Relaxed structures from a DFT study of these cases:
- an O vacancy with added 2 H near the interface of HfO2/SiO2 on Si(001) (model 2)
- an O vacancy near the interface of HfO2/SiO2 on Si(001) (model 2)

They can include metastable forms and reference structures, such as a clean host or a free molecule. Learned potentials proposed many of the starting structures, and made any amorphous part.

A periodic cell (H6Hf33O129Si122), relaxed in r2SCAN:
290
Lattice="10.8885 0 0 0 10.8885 0 -0.2638 -0.329 39.0348" pbc="T T T"
O 7.955 7.999 0.175
O 2.75 8.079 0.23
O 2.668 2.585 0.332
Si 9.027 9.189 0.536
Si 7.357 1.642 0.616
Si 1.66 6.904 0.569
Si 1.575 1.436 0.722
Si 8.977 3.453 0.697
Si 6.842 6.894 0.656
Si 3.85 9.203 0.715
Si 3.747 3.724 0.777
Si 10.784 8.037 1.708
Si 5.468 2.539 1.832
Si 10.774 2.55 1.94
Si 8.032 5.252 1.886
Si 2.626 5.327 2.046
Si 2.676 10.74 2.018
Si 8.099 10.774 2.019
Si 5.373 8.048 2.058
Si 9.468 6.656 3.175
Si 1.222 9.352 3.24
Si 4.097 1.221 3.289
Si 6.699 3.933 3.302
Si 1.213 3.959 3.321
Si 9.522 1.165 3.37
Si 4.028 6.645 3.382
Si 6.705 9.451 3.376
Si 2.67 2.592 4.613
Si 8.102 2.571 4.643
Si 2.608 8.024 4.641
Si 8.12 8.021 4.606
Si 5.372 5.269 4.71
Si 10.771 5.336 4.653
Si 10.848 10.694 4.707
Si 5.354 10.772 4.74
Si 1.334 1.21 6
Si 6.746 1.24 6.046
Si 3.994 3.929 6.05
Si 9.44 3.951 6.009
Si 1.269 6.666 6.019
Si 6.756 6.664 5.999
Si 3.967 9.379 6.026
Si 9.453 9.357 6.039
Si -0.05 2.584 7.336
Si 5.386 2.589 7.406
Si 2.632 5.313 7.385
Si 8.099 5.312 7.377
Si 5.359 8.012 7.353
Si 10.817 8.011 7.402
Si 2.646 10.744 7.402
Si 8.088 10.741 7.386
Si 4.026 1.206 8.739
Si 9.468 1.24 8.708
Si 1.283 3.94 8.737
Si 6.715 9.362 8.729
Si 6.755 3.967 8.754
Si 4 6.673 8.751
Si 9.45 6.658 8.755
Si 1.28 9.381 8.762
Si 2.674 2.584 10.071
Si 8.148 2.615 10.103
Si 5.386 5.323 10.096
Si 10.801 5.291 10.103
Si 2.648 8.035 10.144
Si 8.079 8.017 10.106
Si 5.37 10.723 10.092
Si 10.774 10.742 10.075
Si 1.274 1.215 11.369
Si 6.778 1.202 11.381
Si 4.07 3.921 11.43
Si 9.483 3.974 11.543
Si 1.244 6.65 11.469
Si 6.732 6.667 11.496
Si 4.026 9.402 11.514
Si 9.404 9.408 11.468
Si 2.679 5.271 12.738
Si 2.584 -0.093 12.777
Si 8.051 -0.1 12.845
Si 0.012 2.549 12.805
Si 5.462 2.523 12.756
Si 10.719 8.023 12.82
Si 8.048 5.303 12.914
Si 5.423 8.057 12.883
Si 9.493 1.243 14.145
Si 3.984 1.277 14.091
Si 4.004 6.647 14.114
Si 1.252 9.385 14.116
Si 1.449 3.829 14.161
Si 6.744 3.83 14.252
Si 9.288 6.764 14.295
Si 6.671 9.52 14.321
H 1.26 6.67 14.662
Si 0.274 5.6 15.03
Si 4.981 4.925 15.334
Si 3.421 3.14 15.438
Si 2.785 8.177 15.42
Si 4.877 10.562 15.547
Si 10.649 10.579 15.455
Si 8.37 2.693 15.599
Si 8.277 8.508 15.706
O 3.874 9.316 15.899
H 9.293 3.794 15.993
O 9.529 9.509 16.036
H 0.414 0.32 16.637
O 0.452 5.42 16.648
H 5.288 5.266 16.753
O 2.136 7.548 16.788
O 5.048 0.417 17.001
O 8.02 1.859 16.969
O 3.788 2.729 17.016
O 7.561 8.335 17.189
Si 1.189 6.501 17.571
Si 4.633 1.69 17.93
O -0.012 7.334 18.251
Si 7.581 1.448 18.474
O 6.063 2.07 18.638
O 2.099 5.612 18.585
Si 7.56 9.089 18.635
O 7.532 10.701 18.551
O 3.876 7.417 19.128
O 3.568 1.478 19.164
O 4.162 9.951 19.434
O 6.313 8.502 19.521
O 8.877 8.606 19.453
O 8.631 2.025 19.573
Si 10.322 7.893 19.647
Si 3.05 6.169 19.754
Si 4.744 8.53 19.914
Si 3.622 0.321 20.264
O 4.156 5.144 20.294
O 0.56 8.768 20.336
O 10.451 3.804 20.596
O 9.939 6.587 20.601
Si 9.634 2.394 20.83
O 6.77 5.789 20.802
O 2.212 -0.128 20.977
O 10.719 1.148 21.016
O 2.005 6.562 20.959
Si 5.404 5.104 21.323
O 4.567 0.684 21.511
O 4.252 8.369 21.472
O 5.564 3.554 21.709
Hf 8.247 6.691 21.745
O 6.973 10.463 21.732
Hf 1.94 8.512 21.766
Si 1.001 0.544 21.947
Hf 0.241 5.241 21.853
O 8.764 2.443 22.209
O 9.107 8.633 22.25
Si 5.687 0.22 22.536
O 6.824 7.962 22.676
Si 7.711 9.361 22.682
O 0.659 10.021 22.725
O 5.071 5.759 22.83
O 1.656 1.585 22.948
O 9.193 5.433 22.858
O 0.56 7.366 23.014
O 0 3.709 23.087
O 2.038 5.027 23.161
O 6.091 1.489 23.474
Hf 5.405 3.509 23.647
O 2.914 8.204 23.571
Hf 4.916 7.718 23.653
O 5.396 9.989 23.71
Hf 9.119 3.331 23.946
Hf 1.626 3.195 24.148
Hf 10.357 8.875 24.073
O 8.161 10.078 24.064
O 3.681 2.77 24.332
O 7.198 3.987 24.296
Hf 1.949 6.567 24.506
O 8.938 7.736 25.016
Hf 6.697 0.366 25.239
O -0.12 2.415 25.233
O 3.813 6.532 25.2
O 8.269 1.855 25.285
O 6.144 7.495 25.314
O 0.635 5.228 25.374
O 0.086 10.265 25.448
O 0.648 7.836 25.657
O 5.211 4.331 25.881
O 9.095 4.478 25.944
Hf 9.958 6.34 26.148
O 5.834 1.918 26.161
O 2.058 3.354 26.166
Hf 9.808 0.833 26.304
Hf 3.913 2.672 26.442
Hf 7.172 3.578 26.413
Hf 7.474 8.538 26.5
O 5.722 10.002 26.46
O 8.221 10.462 26.552
Hf 5.161 6.247 26.77
Hf 0.23 3.711 27.045
O 3.306 0.875 27.203
Hf 1.22 9.449 27.182
O 3.095 8.711 27.298
O 6.849 5.215 27.543
O 8.941 7.529 27.519
O 9.725 2.329 27.699
O 0.049 0.05 27.907
O -0.159 5.558 27.889
O 6.223 7.741 27.882
O 3.81 6.094 28.25
Hf 4.514 10.056 28.153
O 7.241 2.776 28.316
O 3.853 3.367 28.349
O 1.115 2.686 28.534
O 0.747 8.054 28.52
O 6.458 10.054 29.108
Hf 2.827 1.706 29.162
O 2.356 10.217 29.191
Hf 9.92 7.117 29.318
Hf 2.723 7.6 29.25
O 4.636 0.816 29.381
Hf 10.477 1.37 29.459
Hf 7.163 4.471 29.536
O 8.603 0.708 29.621
Hf 6.607 1.246 29.57
O 4.411 8.556 29.679
O 8.873 5.424 29.756
Hf 6.361 8.064 29.94
Hf 4.1 4.648 30.01
O 5.895 5.972 30.004
O 8.505 8.366 30.117
O 5.664 3.148 30.275
O 1.42 1.228 30.527
O 2.685 5.943 30.513
O 2.9 3.155 30.83
O 10.485 10.404 30.796
O 10.458 2.835 31.05
O -0.167 6.435 31.02
O 1.86 8.196 31.057
Hf 1.617 10.165 31.188
Hf 8.507 10.27 31.239
O 7.844 3.795 31.386
O 7.025 1.084 31.507
Hf 9.692 4.708 31.582
O 6.739 9.201 31.686
Hf 1.356 2.693 32.034
O 3.369 10.402 32.05
O 4.926 4.68 32.15
Hf 1.556 6.513 32.249
Hf 6.153 2.836 32.331
O 0.803 4.569 32.487
O 5.417 7.37 32.546
O 1.104 0.702 32.921
O 4.733 1.569 32.934
Si 4.753 5.974 33.141
Si 6.173 8.7 33.13
O 8.85 10.321 33.211
Si 4.184 0.107 33.301
O 9.005 5.392 33.286
O 3.195 6.251 33.353
O 0.586 7.611 33.578
O 5.255 9.861 33.775
O 6.604 3.325 34.181
O 7.4 8.406 34.156
Si 1.653 0.898 34.431
O 1.584 2.599 34.376
O 5.627 5.761 34.474
O 3.138 0.318 34.565
Si 8.545 9.52 34.584
Si 9.253 5.153 34.852
O 10.196 3.816 34.995
Si 0.048 7.65 35.084
Si 6.42 4.547 35.197
O 9.912 8.902 35.218
Si 0.808 3.566 35.517
O 10.059 6.364 35.522
O 0.738 0.39 35.645
O 1.646 4.902 35.739
O 7.89 4.997 35.697
O 7.895 10.392 35.805
O 1.349 7.553 36.087
O 5.502 4.257 36.494
Si 1.946 6.174 36.721
O 0.739 2.668 36.86
O 3.564 6.19 36.901
Si 0.221 1.133 37
O 9.508 1.098 37.085
Si 8.341 -0.015 37.278
Si 4.694 5.194 37.528
O 7.111 0.681 38.1
O 1.167 5.886 38.132
O 8.991 9.655 38.155
O 0.842 0.459 38.323
H 9.091 3.514 38.348
O 3.929 4.13 38.449
O 5.763 6.071 38.368
H 4.217 9.47 38.544

A periodic cell (H6Hf33O129Si122), relaxed in r2SCAN:
290
Lattice="10.8885 0 0 0 10.8885 0 -0.2638 -0.329 39.0348" pbc="T T T"
O 7.992 8.041 0.201
O 2.792 8.122 0.255
O 2.708 2.63 0.358
Si 7.402 1.685 0.64
Si 1.702 6.947 0.597
Si 9.066 9.23 0.561
Si 1.614 1.48 0.744
Si 9.021 3.497 0.723
Si 6.874 6.936 0.67
Si 3.89 9.247 0.742
Si 3.784 3.769 0.811
Si 10.827 8.083 1.736
Si 5.513 2.586 1.859
Si 8.071 5.299 1.906
Si 10.818 2.597 1.968
Si 2.719 10.788 2.045
Si 8.146 10.821 2.047
Si 2.666 5.374 2.082
Si 5.415 8.093 2.084
Si 9.508 6.704 3.2
Si 4.141 1.269 3.317
Si 6.744 3.982 3.33
Si 1.266 9.401 3.27
Si 9.567 1.214 3.402
Si 1.255 4.008 3.354
Si 4.072 6.694 3.414
Si 6.748 9.498 3.403
Si 2.718 2.645 4.644
Si 8.168 8.074 4.635
Si 8.15 2.626 4.676
Si 5.422 5.322 4.741
Si 10.814 5.388 4.684
Si 2.656 8.078 4.673
Si 0.009 10.747 4.74
Si 5.402 10.824 4.77
Si 1.385 1.266 6.033
Si 9.488 4.007 6.049
Si 1.316 6.72 6.048
Si 6.807 6.718 6.032
Si 6.794 1.294 6.077
Si 4.045 3.982 6.083
Si 4.016 9.434 6.062
Si 9.5 9.411 6.072
Si 0.002 2.639 7.373
Si 5.441 2.646 7.443
Si 2.682 5.368 7.415
Si 8.15 5.372 7.418
Si -0.02 8.068 7.435
Si 5.416 8.07 7.388
Si 2.701 10.808 7.439
Si 8.14 10.802 7.42
Si 9.517 1.3 8.748
Si 4.086 1.266 8.783
Si 1.341 3.994 8.773
Si 6.811 4.023 8.798
Si 4.057 6.725 8.777
Si 9.504 6.721 8.797
Si 1.328 9.448 8.793
Si 6.771 9.426 8.767
Si -0.067 -0.084 10.119
Si 2.733 2.644 10.116
Si -0.035 5.341 10.138
Si 5.437 5.377 10.135
Si 8.139 8.091 10.15
Si 5.439 10.792 10.141
Si 8.21 2.679 10.156
Si 2.712 8.106 10.155
Si 1.32 1.283 11.41
Si 6.846 1.27 11.448
Si 4.133 3.972 11.485
Si 1.312 6.721 11.462
Si 6.789 6.728 11.52
Si 4.081 9.466 11.541
Si 9.449 9.49 11.532
Si 9.548 4.034 11.604
Si 2.748 5.374 12.743
Si 2.64 -0.027 12.8
Si 5.537 2.588 12.837
Si -0.079 8.086 12.817
Si 8.126 0.003 12.95
Si 0.104 2.627 12.88
Si 5.492 8.129 12.902
Si 8.107 5.387 12.955
Si 4.034 1.317 14.143
Si 4.098 6.69 14.118
Si 1.303 9.442 14.125
Si 1.563 3.977 14.194
Si 9.591 1.35 14.282
Si 6.852 3.889 14.341
Si 9.401 6.873 14.289
Si 6.706 9.579 14.374
H 9.65 4.072 14.92
Si 10.687 5.126 15.132
Si 5.056 4.976 15.374
Si 2.79 8.152 15.373
Si 3.489 3.197 15.484
Si 10.713 10.602 15.522
Si 4.848 10.542 15.598
Si 8.329 8.548 15.718
Si 8.339 2.643 15.829
O 3.845 9.279 15.96
O 9.565 9.555 16.095
O 1.961 7.323 16.525
H 0.514 0.282 16.713
O 0.189 5.254 16.714
H 8.971 3.614 16.756
H 5.324 5.354 16.792
O 7.801 1.515 16.919
O 4.97 0.398 17.048
O 3.815 2.776 17.069
O 7.59 8.284 17.175
Si 1.055 6.374 17.468
Si 4.587 1.677 17.975
O -0.052 7.308 18.188
Si 7.492 1.291 18.501
O 2.023 5.529 18.47
O 6.014 1.99 18.72
Si 7.484 8.951 18.655
O 7.43 10.557 18.685
O 3.693 7.409 19.015
O 3.484 1.443 19.17
O 6.197 8.324 19.447
O 4.142 9.917 19.391
O 8.607 1.91 19.515
O 8.763 8.411 19.51
Si 2.96 6.104 19.648
Si 10.272 7.79 19.609
Si 4.632 8.45 19.829
Si 3.574 0.26 20.241
O 4.133 5.146 20.182
O 0.478 8.697 20.305
O 10.413 3.691 20.553
O 9.928 6.472 20.551
Si 9.59 2.288 20.791
O 6.739 5.676 20.774
O 1.921 6.449 20.873
O 2.169 10.664 20.943
O 10.675 1.044 21
Si 5.336 5.039 21.263
O 4.138 8.259 21.38
O 4.523 0.624 21.48
O 5.45 3.482 21.651
Hf 8.209 6.62 21.669
Hf 1.894 8.402 21.701
Hf 0.197 5.136 21.805
O 6.923 10.387 21.778
Si 0.966 0.446 21.922
O 8.712 2.349 22.167
O 9.041 8.582 22.293
Si 5.596 0.121 22.539
O 6.744 7.847 22.602
Si 7.61 9.246 22.715
O 0.633 9.92 22.698
O 9.139 5.346 22.783
O 4.995 5.678 22.776
O 1.623 1.487 22.924
O 0.515 7.25 22.961
O -0.049 3.613 23.053
O 1.999 4.923 23.116
O 5.986 1.391 23.489
O 2.841 8.098 23.508
Hf 5.344 3.472 23.594
Hf 4.85 7.66 23.616
O 5.224 9.853 23.634
Hf 9.065 3.25 23.903
Hf 10.363 8.752 24.029
Hf 1.574 3.102 24.119
O 7.145 3.904 24.244
O 7.916 9.876 24.177
O 3.642 2.73 24.321
Hf 1.916 6.463 24.459
O 8.92 7.623 24.949
O -0.16 2.337 25.208
O 3.764 6.489 25.183
Hf 6.635 0.358 25.267
O 8.233 1.793 25.26
O 0.587 5.144 25.33
O 6.092 7.466 25.258
O -0.001 10.166 25.42
O 0.63 7.744 25.608
O 5.184 4.337 25.839
O 9.044 4.415 25.898
O 2.012 3.298 26.138
Hf 9.929 6.264 26.119
O 5.794 1.922 26.184
Hf 9.777 0.771 26.3
Hf 3.891 2.715 26.423
Hf 7.131 3.565 26.387
Hf 7.497 8.517 26.374
O 5.652 9.998 26.442
O 8.175 10.449 26.585
Hf 5.141 6.262 26.751
Hf 0.191 3.648 27.02
Hf 1.169 9.358 27.145
O 3.072 8.76 27.222
O 3.319 0.948 27.277
O 6.811 5.198 27.519
O 8.954 7.525 27.454
O 9.712 2.266 27.687
O 6.278 7.741 27.804
O 0.065 0.007 27.882
O 10.673 5.483 27.857
Hf 4.459 10.103 28.142
O 7.228 2.77 28.298
O 3.854 3.486 28.322
O 3.814 6.181 28.258
O 1.097 2.685 28.532
O 0.732 7.953 28.472
O 6.445 10.102 29.065
Hf 2.887 1.874 29.188
O 2.315 9.992 29.219
Hf 9.905 7.085 29.285
Hf 2.706 7.698 29.284
O 4.589 0.813 29.454
Hf 10.51 1.334 29.451
Hf 7.151 4.464 29.513
Hf 6.591 1.247 29.574
O 4.457 8.579 29.638
O 8.604 0.739 29.654
O 8.857 5.41 29.742
Hf 6.413 8.113 29.836
Hf 4.124 4.771 30.008
O 5.928 6.018 29.983
O 8.55 8.407 30.055
O 5.633 3.18 30.257
O 1.504 1.22 30.5
O 2.71 6.021 30.541
O 2.885 3.265 30.815
O 10.498 10.45 30.806
O 10.486 2.811 31.038
O -0.169 6.398 30.989
O 1.797 8.196 31.102
Hf 1.63 10.163 31.203
Hf 8.517 10.289 31.25
O 7.836 3.771 31.361
O 6.983 1.081 31.514
Hf 9.689 4.681 31.564
O 6.785 9.143 31.662
Hf 1.376 2.702 32.029
O 4.946 4.747 32.136
O 3.379 10.348 32.075
Hf 6.123 2.865 32.313
Hf 1.533 6.5 32.266
O 0.784 4.556 32.496
O 5.329 7.44 32.645
O 4.64 1.631 32.849
O 1.136 0.73 32.929
Si 6.181 8.737 33.126
Si 4.728 6.004 33.175
O 8.851 10.344 33.221
Si 4.194 0.146 33.275
O 9.01 5.358 33.275
O 3.156 6.206 33.385
O 0.56 7.599 33.587
O 5.349 9.984 33.735
O 6.547 3.311 34.182
O 7.399 8.434 34.167
Si 1.69 0.926 34.441
O 1.615 2.624 34.389
O 5.615 5.756 34.493
O 3.176 0.345 34.565
Si 8.545 9.542 34.598
Si 9.256 5.14 34.846
O 10.218 3.82 35.008
Si 0.032 7.652 35.096
Si 6.405 4.537 35.203
O 9.911 8.916 35.229
Si 0.832 3.585 35.53
O 10.033 6.368 35.523
O 0.783 0.411 35.662
O 7.89 4.961 35.679
O 1.655 4.927 35.764
O 7.913 10.418 35.827
O 1.335 7.564 36.098
O 5.512 4.277 36.526
Si 1.96 6.201 36.739
O 0.773 2.69 36.874
O 3.581 6.225 36.911
Si 0.26 1.155 37.015
O 9.547 1.119 37.092
Si 8.374 0.015 37.295
Si 4.717 5.238 37.548
O 7.153 0.721 38.125
O 1.2 5.926 38.163
O 9.026 9.69 38.176
O 0.879 0.496 38.348
H 9.14 3.553 38.373
O 5.793 6.122 38.378
O 3.955 4.193 38.491
H 4.257 9.515 38.571

A periodic cell (H6Hf33O129Si122, charge +1, net moment 1 μB), relaxed in r2SCAN:
290
Lattice="10.8885 0 0 0 10.8885 0 -0.2638 -0.329 39.0348" pbc="T T T"
O 7.955 8.029 0.181
O 2.748 8.112 0.229
O 2.664 2.616 0.338
Si 9.029 9.218 0.536
Si 7.359 1.67 0.607
Si 1.663 6.932 0.559
Si 1.571 1.467 0.723
Si 8.975 3.485 0.69
Si 6.84 6.923 0.651
Si 3.847 9.238 0.708
Si 3.746 3.753 0.777
Si 10.786 8.065 1.703
Si 5.469 2.568 1.829
Si 10.771 2.586 1.938
Si 8.031 5.284 1.883
Si 2.625 5.36 2.046
Si 2.676 10.773 2.018
Si 8.1 10.807 2.018
Si 5.371 8.083 2.053
Si 9.466 6.69 3.172
Si 1.22 9.385 3.237
Si 4.095 1.255 3.288
Si 1.208 3.997 3.32
Si 6.696 3.967 3.297
Si 9.519 1.204 3.368
Si 4.025 6.683 3.378
Si 6.7 9.487 3.372
Si 2.667 2.631 4.609
Si 8.099 2.61 4.64
Si 2.607 8.063 4.638
Si 8.118 8.06 4.601
Si 5.37 5.307 4.704
Si 10.767 5.372 4.655
Si 10.846 10.732 4.701
Si 5.352 10.809 4.74
Si 1.33 1.25 5.995
Si 6.743 1.281 6.043
Si 3.991 3.97 6.045
Si 9.432 3.989 6.013
Si 1.268 6.707 6.015
Si 6.753 6.703 5.994
Si 3.963 9.418 6.028
Si 9.447 9.401 6.034
Si 10.832 2.618 7.334
Si 5.385 2.633 7.401
Si 2.632 5.355 7.381
Si 8.088 5.353 7.379
Si 5.36 8.051 7.35
Si 10.815 8.057 7.392
Si 2.642 10.791 7.4
Si 8.086 10.787 7.385
Si 4.025 1.254 8.735
Si 9.461 1.282 8.717
Si 1.278 3.98 8.725
Si 4.002 6.712 8.749
Si 9.446 6.708 8.743
Si 6.712 9.41 8.724
Si 6.744 4.01 8.763
Si 1.271 9.43 8.757
Si 2.668 2.631 10.064
Si 8.146 2.667 10.111
Si 10.795 5.337 10.083
Si 5.373 5.36 10.115
Si 2.649 8.088 10.126
Si 8.081 8.068 10.098
Si 5.366 10.77 10.088
Si 10.763 10.779 10.088
Si 6.773 1.248 11.382
Si 1.27 1.264 11.362
Si 1.246 6.698 11.432
Si 4.035 3.966 11.452
Si 9.484 4.042 11.543
Si 6.735 6.722 11.486
Si 9.395 9.441 11.49
Si 4.014 9.454 11.505
Si 2.65 5.355 12.748
Si 2.575 -0.042 12.775
Si 0.044 2.64 12.789
Si 5.44 2.555 12.755
Si 10.75 8.044 12.807
Si 8.039 -0.052 12.858
Si 8.072 5.395 12.925
Si 5.417 8.107 12.859
Si 3.969 1.311 14.11
Si 9.522 1.318 14.107
Si 4.019 6.692 14.097
Si 1.246 9.411 14.102
Si 1.451 3.936 14.197
Si 6.726 3.903 14.213
Si 9.358 6.848 14.334
Si 6.642 9.55 14.321
Si 10.651 5.121 15.238
Si 4.979 4.973 15.341
Si 2.765 8.181 15.383
Si 10.659 10.642 15.426
Si 3.426 3.182 15.457
H 9.517 4.023 15.493
Si 8.349 2.746 15.556
Si 4.829 10.561 15.559
Si 8.262 8.578 15.713
O 3.813 9.322 15.943
O 9.4 9.735 16.069
H 0.436 0.376 16.605
O 1.992 7.387 16.581
H 8.449 0.557 16.682
O 0.3 5.29 16.758
H 5.304 5.327 16.752
O 5.046 0.42 17.004
O 8.072 1.418 16.962
O 3.816 2.756 17.027
O 7.557 8.341 17.186
Si 1.124 6.422 17.54
Si 4.642 1.698 17.93
O -0.013 7.318 18.245
O 2.103 5.577 18.52
Si 7.552 1.313 18.614
O 6.119 2.083 18.574
Si 7.513 8.968 18.691
O 7.446 10.591 18.71
O 3.732 7.477 19.072
O 3.615 1.489 19.181
O 4.231 9.974 19.421
O 6.249 8.347 19.5
O 8.843 8.499 19.472
O 8.65 1.964 19.575
Si 3.02 6.161 19.712
Si 10.315 7.827 19.667
Si 4.682 8.503 19.889
O 4.208 5.218 20.228
Si 3.636 0.309 20.27
O 0.539 8.729 20.337
O 10.45 3.768 20.576
O 9.94 6.522 20.613
O 6.811 5.715 20.842
O 2.212 -0.152 20.936
Si 9.654 2.367 20.863
O 1.97 6.494 20.926
O 10.722 1.111 21.035
Si 5.397 5.097 21.326
O 4.194 8.334 21.437
O 4.564 0.664 21.526
O 5.482 3.536 21.698
O 6.956 10.407 21.721
Hf 8.263 6.636 21.795
Hf 1.929 8.452 21.769
Si 1.021 0.501 21.947
Hf 0.257 5.191 21.873
O 8.744 2.421 22.205
O 9.108 8.59 22.249
Si 5.682 0.171 22.544
O 6.821 7.92 22.68
Si 7.711 9.319 22.681
O 0.68 9.973 22.715
O 5.056 5.755 22.821
O 1.689 1.529 22.948
O 9.234 5.384 22.899
O 0.562 7.317 23.006
O 0.017 3.615 23.052
O 2.037 4.984 23.161
O 6.102 1.445 23.467
Hf 5.405 3.454 23.645
O 2.91 8.159 23.565
Hf 4.916 7.686 23.678
O 5.382 9.939 23.706
Hf 9.136 3.304 23.959
O 8.162 10.055 24.049
Hf 1.637 3.147 24.148
Hf 10.363 8.843 24.086
O 3.685 2.723 24.334
O 7.202 3.947 24.274
Hf 1.948 6.529 24.515
O 8.937 7.71 25.009
Hf 6.711 0.339 25.245
O -0.109 2.383 25.236
O 3.812 6.506 25.208
O 8.278 1.828 25.285
O 6.146 7.464 25.323
O 0.618 5.19 25.353
O 0.091 10.236 25.449
O 0.648 7.8 25.647
O 5.214 4.304 25.869
O 9.088 4.448 25.934
O 5.837 1.894 26.143
Hf 9.954 6.309 26.146
O 2.069 3.343 26.16
Hf 9.816 0.805 26.312
Hf 7.17 3.554 26.409
Hf 3.916 2.642 26.451
Hf 7.467 8.511 26.518
O 5.73 9.976 26.461
O 8.229 10.431 26.546
Hf 5.161 6.215 26.784
Hf 0.239 3.685 27.048
O 3.309 0.848 27.204
Hf 1.234 9.433 27.198
O 3.103 8.681 27.301
O 6.85 5.191 27.538
O 8.94 7.499 27.517
O 9.731 2.309 27.699
O 0.053 0.03 27.911
O -0.153 5.532 27.878
O 6.214 7.716 27.893
Hf 4.52 10.025 28.16
O 7.236 2.751 28.308
O 3.809 6.062 28.255
O 3.862 3.339 28.352
O 1.125 2.659 28.531
O 0.748 8.029 28.517
O 6.462 10.027 29.11
Hf 2.833 1.679 29.169
O 2.353 10.192 29.186
Hf 9.917 7.098 29.322
Hf 2.723 7.573 29.256
O 4.639 0.787 29.383
Hf 10.479 1.351 29.466
Hf 7.168 4.445 29.537
O 8.605 0.687 29.616
Hf 6.609 1.223 29.573
O 8.879 5.399 29.749
O 4.41 8.531 29.687
Hf 4.103 4.622 30.018
O 5.9 5.944 30.003
Hf 6.358 8.038 29.96
O 8.503 8.34 30.121
O 5.669 3.122 30.278
O 1.423 1.204 30.531
O 2.69 5.92 30.52
O 2.904 3.129 30.832
O 10.485 10.387 30.796
O 10.463 2.817 31.048
O -0.161 6.414 31.016
O 1.86 8.177 31.055
Hf 1.614 10.145 31.196
Hf 8.506 10.255 31.242
O 7.848 3.777 31.386
O 7.034 1.066 31.507
Hf 9.696 4.691 31.582
O 6.74 9.192 31.691
Hf 1.358 2.675 32.038
O 3.366 10.387 32.053
O 4.928 4.659 32.151
Hf 6.159 2.816 32.337
Hf 1.559 6.496 32.253
O 0.807 4.553 32.489
O 5.436 7.349 32.53
O 1.103 0.689 32.928
O 4.744 1.544 32.936
Si 4.761 5.96 33.135
Si 6.176 8.684 33.133
O 8.851 10.315 33.211
Si 4.184 0.088 33.305
O 9.008 5.384 33.282
O 3.204 6.247 33.349
O 0.586 7.609 33.57
O 5.247 9.834 33.779
O 6.602 3.314 34.187
O 7.403 8.399 34.161
Si 1.657 0.89 34.436
O 1.593 2.591 34.377
O 5.634 5.753 34.469
O 3.139 0.305 34.569
Si 8.545 9.517 34.585
Si 9.259 5.149 34.848
O 10.206 3.814 34.991
Si 0.048 7.651 35.077
Si 6.426 4.542 35.197
O 9.913 8.902 35.22
Si 0.819 3.567 35.513
O 10.064 6.362 35.516
O 0.742 0.39 35.656
O 1.655 4.905 35.737
O 7.898 4.989 35.694
O 7.897 10.398 35.804
O 1.351 7.559 36.078
O 5.512 4.268 36.503
Si 1.952 6.183 36.711
O 0.748 2.676 36.86
O 3.57 6.206 36.894
Si 0.221 1.146 37
O 9.508 1.118 37.082
Si 8.341 0.005 37.272
Si 4.7 5.214 37.523
O 7.112 0.703 38.096
O 1.176 5.905 38.129
O 8.994 9.682 38.158
O 0.833 0.479 38.334
H 9.094 3.55 38.344
O 5.765 6.098 38.366
O 3.933 4.16 38.456
H 4.213 9.509 38.54
